- MnBiFe2O6 (R3): PBEsol (remark: not the ground state) ΔEf -1.28 eV atom⁻¹